Calculated properties

rSCAN predicts that HfV3N4 (P4/mmm) (on the lattice of HfTi3N4) (remark: doubtful) has a net magnetization of 0.2 μB/atom.
r2SCAN meta-GGA gives TaW3S8 (No. 25) ((010) in-plane biaxial strain of -1%) a calculated E_gap of 0.0 eV.
vdW-DF-cx gives Mn2BiCl (No. 99) a net magnetization of 0.0 μB/atom.
r2SCAN meta-GGA predicts that Pb2TiTaO6 (No. 123) has an electronic DOS in a window of about ±0.2 eV centered on the Fermi energy of 0.256 states/eV per atom, a spin polarization near the Fermi level of 55.76 % and a maximum atom-resolved spin moment of 0.596 μB.